- tetragonal AlPd2ScSr (I-4m2): MACE-MPA-0 (machine-learned potential) bulk elastic modulus 58 GPa
- tetragonal Ag4Ta (I4/m): DFT (PBEsol) bulk elastic modulus 150 GPa
- monoclinic Ag2CuIn4 (C2/m): DFT (PBEsol) bulk elastic modulus 72 GPa
- cubic IrMnNbRu (F-43m): r2SCAN meta-GGA bulk elastic modulus 237 GPa